Computed values

Formula & Symmetry & Case & Functional & Remark & Result \\
\hline
non-crystalline In–Ga–Zn oxide with [In]:[Ga]:[Zn] = 1:1:2 & - & In atom (bonded to 5 O; to 6 O without the defect; 3.89 Å from the defect) at interstitial H (charge -1; as a hydroxyl; nearest metals Ga at 2.5 Å, In at 2.7 Å, Ga at 2.8 Å, In at 3.0 Å and Zn at 3.1 Å) & HSE06 on r2SCAN geometries & such values missed their lab check, which had only other elements; a learned potential made the glass; the structure isn't a minimum in HSE06; metals trap two of the electrons, and in HSE06 such forms are almost never as stable as charge +1; includes a lasting rearrangement of the glass & quadrupole coupling C_Q of ¹¹⁵In -183 MHz \\
hydroxylated wurtzite ZnO(0001) with a bridging OH density of 5.6 × 10¹⁴ cm⁻² & - & Cl atom (bonded to Zn of the surface; accepting an H bond from O) of reacted SiCl4 (split into Cl3Si (on O) and Cl (on Zn)), coverage 0.92 per nm² & HSE06 ΔSCF on r2SCAN+rVV10 geometries & not checked against measurements; the slab has an unscreened polarization field; other products may be lower & core-level Cl 2p3/2 binding-energy shift (relative to Cl bonded to Si in gaseous SiCl4) -5.51 eV \\
on Ru(10-15), the step Ru(cyclo-C(CH2CH2)CHCHCHCHCH)(CH2CHCHCH2)(a) → Ru(CH2CHCHCH2)(a) + cyclo-C(CH2CH2)CHCHCHCHCH(a) & - & - & harmonic transition-state theory on r2SCAN+rVV10//rev-vdW-DF2 & the same calculation in rev-vdW-DF2 missed its lab check on barriers; a bond is so stretched that an adsorbate may be little more than its pieces; the barrier may be too low, as DFT didn't follow the whole path & log10 of the forward rate constant in s⁻¹ (200 °C) 10.5; log10 of the forward rate constant in s⁻¹ (300 °C) 10.9; log10 of the forward rate constant in s⁻¹ (400 °C) 11.2 \\
amorphous In-Ga-Zn oxide (In:Ga:Zn = 2:2:1) & - & O atom (bonded to 2 In and 1 Ga at 1.81 to 2.13 Å) (the lower in coupling of 2 such), defect-free, quenched sample 3 & r2SCAN with semicore states & such values missed their lab check; a learned potential made the glass & quadrupole coupling C_Q of ¹⁷O 4.71 MHz \\
HfZrO4 & Pc & vacancy of Zr, polar orthorhombic phase, Hf and Zr in alternate (001) planes, charge -3, spin 1/2, about C1 symmetry & r2SCAN on HSE06 geometries & this charge is never the stable one & net spin on all the Hf atoms 0.00 electrons; net spin on all the O atoms 1.02 electrons; net spin on all the Zr atoms -0.02 electrons \\
Hf-O bond scission by aqueous HF2⁻ in HfF3-OSi(OH)3 (a model cluster for Hf silicate) & - & 3 further explicit waters, etchant at 1 mol/L, a path on which the metal first binds the new group & r2SCAN-D4/SMD//B3LYP-D4 & this method missed its lab check; includes the metal's uptake of water; the metal may hold too few waters; forms with a further bridge, which can be much lower, were left out & Gibbs energy of the product complex relative to the separated reactants (25 °C) -145.2 kJ/mol \\
α-gallium mononitride & - & N(i)–P(N) center, in its lowest form at each charge & HSE06 & not checked against measurements & transition level above valence band (+1/0) 1.88 eV; pressure coefficient of the transition level's height above the valence band (+1/0) 22 meV/GPa; pressure coefficient of the transition level's depth below the conduction band (+1/0) 16 meV/GPa \\
atomic N adsorbate on a free-standing single layer of WS2 & - & coverage 0.72 per nm² & RPBE-D3//r2SCAN+rVV10 & not checked against measurements; at best metastable, as a reacted form is lower in r2SCAN+rVV10 & adsorption energy (negative if bound) -0.89 eV; adsorption energy (against half a free N2 molecule) 4.17 eV \\
phosphorus on the boron site in freestanding monolayer h-BN & - & - & HSE06 & - & most stable charge with Fermi level in mid gap 0.00 e; highest stable charge 1 e; lowest stable charge 0.00 e \\
dissociation of adsorbed C2H4 into 2 adsorbed CH2 on Si-terminated IrSi(011) (lattice parameters b < a < c) & - & - & harmonic transition-state theory on r2SCAN+rVV10//rev-vdW-DF2 & the same calculation in rev-vdW-DF2 missed its lab check on barriers & log10 of the forward rate constant in s⁻¹ (200 °C) -4.1; log10 of the forward rate constant in s⁻¹ (300 °C) -1.1; log10 of the forward rate constant in s⁻¹ (400 °C) 1.0; log10 of the backward rate constant in s⁻¹ (300 °C, per site at unit coverages) -1.0; log10 of the reaction probability per collision from the gas (300 °C) -6.0 \\
Σ17(530)[001] STGB in fcc Ag & - & - & LAK + Landauer transport & the same calculation in r2SCAN missed its lab check & specific resistance 0.129 fΩ m²; mean electron reflection probability 10.4 %; Landauer conductance per area 0.8032 ×10¹⁵ S/m² \\
inward diffusion of H at the Ni/Si-terminated NiSi(010) surface & - & axes b < a < c, 1.7 H atoms/nm², from its most stable site up to 2.15 Å deep to that 2.15 to 4.3 Å deep & rev-vdW-DF2 & not checked against measurements & overall barrier (without zero-point energy) 0.35 eV; zero-point correction to the barrier -0.06 eV; rate prefactor (300 °C) 1.3e+13 s⁻¹ \\
nickeline (nickel monoarsenide) & - & r2SCAN structure & r2SCAN+SOC + Boltzmann transport with a constant relaxation time & the same calculation in r2SCAN missed its lab check on Hall coefficients for a constant mean free path; the lattice has imaginary phonons at 295 K in one or more functionals; the mean Hall coefficient's sign depends on the scattering that is assumed & ordinary weak-field Hall coefficient at 295 K (negative if electron-like) (field along a) 0.633 ×10⁻¹⁰ m³/C; ordinary weak-field Hall coefficient at 295 K (negative if electron-like) (field along c) -0.618 ×10⁻¹⁰ m³/C; ordinary weak-field Hall coefficient at 295 K (negative if electron-like) (averaged over directions) 0.216 ×10⁻¹⁰ m³/C \\
(001)-stacked superlattice of perovskite-structured SrTiO3 and SrHfO3 & - & 1 and 1 cation planes in turn, stress-free, space group Pc, pseudocubic axes a ≤ b, single domain at 0 K and fixed strain & r2SCAN+rVV10 with PBEsol's Born charges and ε∞ & this method missed its lab check; the cell is polar, so this may be a frozen ferroelectric's response; its symmetry isn't settled; omits the quantum motion that keeps real SrTiO3 non-polar & permittivity between fields of ±1 MV/cm (normal to the layers) 43.1; polarization induced by 1 MV/cm (normal to the layers, in the stiffer sense) 3.69 μC/cm²; energy density stored at 1 MV/cm (normal to the layers, in the stiffer sense) 1.85 J/cm³; polarization induced by 1 MV/cm (normal to the layers, in the softer sense) 3.77 μC/cm²; energy density stored at 1 MV/cm (normal to the layers, in the softer sense) 1.88 J/cm³ \\
the first transition state in the aqueous cleavage of the Si-O bond of Si(CH3)(OH)2-OSiH3 (a cluster model of a low-k organosilicate) by water (helped by NH4⁺) & - & 3 further explicit waters, etchant at 1 mol/L, associative path; at this point: Si-O forms and 2 H transfers & B3LYP-D4/C-PCM & - & Si-O distance (bond to the leaving group) 1.817 Å; magnitude of the imaginary frequency 652 cm-1; Si-O distance (forming bond) 1.823 Å; angle between the forming bond and the bond to the leaving group 172 degrees \\
clean NiO(100) surface & - & reaction Ni(acnac)* + Hacnac(g) → Ni(acnac)2* + H* (on O) (acnac = 4-iminopent-2-en-2-olate) at a top Ni atom (originally bonded to 5 O), 1.38 nm² cell & rev-vdW-DF2//r2SCAN+rVV10 & not checked against measurements; its electronic state is in doubt & reaction energy of the ligand's uptake -1.69 eV \\
amorphous gallium-zinc oxide (1:1 Ga:Zn) & - & Zn atom (neighbours O at 1.93, 2.01, 2.05 and 2.06 Å; H at 1.73 Å; nearest metal Zn at 2.97 Å; 1.73 Å from the defect) at interstitial H (charge 0; as H on metal; nearest metals Zn at 1.7 Å, Zn at 2.0 Å, Ga at 3.0 Å, Ga at 3.1 Å and Ga at 3.1 Å) & r2SCAN & a learned potential made the glass; the isotropic part lacks core polarization; this form is never the stable one in HSE06 & isotropic ⁶⁷Zn hyperfine coupling -6.0 MHz; principal ⁶⁷Zn hyperfine value (smallest in size) -5.6 MHz; principal ⁶⁷Zn hyperfine value (middle in size) 14.8 MHz; principal ⁶⁷Zn hyperfine value (largest in size) -27.2 MHz \\
ZrCl4 on hydroxylated bixbyite In2O3(111) with 3.4 bridging OH per nm² & - & coverage 0.56 per nm², reacted: split into ZrCl3 (on In and O) and Cl (on In), 1 Zr-Cl bond opened & r2SCAN+rVV10 & not checked against measurements; other products may be lower & reactive adsorption energy from the gas (negative if exothermic) -3.49 eV \\
gas-phase reaction Ru(hfac)3 → Ru(hfac)2 + hfac & - & hfac: hexafluoroacetylacetonato & a collision-limit estimate on PBE0-D3(BJ) & not checked against measurements & log10 of an upper bound on the high-pressure rate constant in s⁻¹ (200 °C) -14.0; log10 of an upper bound on the high-pressure rate constant in s⁻¹ (300 °C) -7.7; log10 of an upper bound on the high-pressure rate constant in s⁻¹ (400 °C) -3.3 \\
hydroxylated monoclinic ZrO2(001), with 7.5 bridging OH per nm² & - & reaction O-H* + HfCp(NMe2)3 → O-Hf(C5H5)(NMe2)2* + HNMe2 (first ligand exchange), 1.07 nm² cell & transition-state theory on HSE06-D3(BJ)//r2SCAN+rVV10 & r2SCAN+rVV10 missed its lab check on barriers; crowded by its periodic images & log10 of the rate constant of crossing the barrier in s⁻¹ (from the adsorbed state, 100 °C) 8.5; log10 of the rate constant of crossing the barrier in s⁻¹ (from the adsorbed state, 200 °C) 9.2; log10 of the rate constant of crossing the barrier in s⁻¹ (from the adsorbed state, 300 °C) 9.7; log10 of the rate constant of crossing the barrier in s⁻¹ (from the adsorbed state, 400 °C) 10.0 \\
monoclinic gallium sesquioxide & - & point defect Si(i) & DD-RSH-CAM & - & distance from the Si atom to its nearest neighbour, O (charge +4) 1.62 Å; distance from the Si atom to its nearest neighbour, O (charge +2) 1.68 Å; distance from the Si atom to its nearest neighbour, O (charge 0) 1.69 Å \\
aqueous cleavage of the Si-O bond of SiH(SiH3)2-OH (a cluster model of silicon) by HF2⁻ & - & 3 further explicit waters, etchant at 1 mol/L, associative path & ωB97M-V/C-PCM//B3LYP-D4 & this method missed its lab check; the change with temperature is unreliable & log10 of the Eyring rate per bond in s⁻¹ (80 °C, 1 mol/L of etchant) 3.5 \\
initially bare β-Si3N4(10-10), after adsorbing 9.1 Cl per nm² & - & reaction HCl(g) → Cl(surface) + 1/2 H2(g), 1.32 nm² cell & r2SCAN+rVV10 & not checked against measurements; a rebuilt layer, which a real surface needn't reach & mean reaction energy (from zero up to this coverage) -0.76 eV \\
H-terminated Si(100)-(2×1), one H per surface dimer atom & - & reaction MoO2Cl2 → MoOCl2* + O*, 1.18 nm² cell & optB88-vdW//r2SCAN+rVV10 & not checked against measurements; the path was followed in a higher electronic state & reaction energy (from the separated reactants to the adsorbed products, with the surface annealed) -0.83 eV \\